First-principles data

According to HISS, a defect pair of the hydrogen interstitial and a titanium dopant on a silicon site (H_i–Ti_Si) in 4H-SiC (on the quasi-cubic site of Si, net spin 1 μB at charge 0 and 0 μB at charge -1, in a metastable form at charge 0) (remark: one charge is never the lowest (negative U); a lower electronic state was found; one vibration describes it poorly; such values missed their lab check) has a Huang–Rhys S of the final charge state 0 after a vertical transition at the geometry of charge state -1 of 28, a ħΩ (charge 0, 0/-1 configuration coordinate) of 59 meV, a Huang–Rhys S of the final charge state -1 after a vertical transition at the geometry of charge state 0 of 30 and a ħΩ (charge -1, 0/-1 configuration coordinate) of 68 meV. According to DD-r2SCAN, a cobalt dopant on a lanthanum site (Co_La) in A-type La2O3 (net spin 3 μB at charge -1 and 2 μB at charge -2, in a metastable form at charge -1) (remark: it has rearranged away from the named sites; one vibration describes it poorly; from an extrapolated curve; such values missed their lab check) has a Huang–Rhys S of the final charge state -2 after a vertical transition at the geometry of charge state -1 of 84.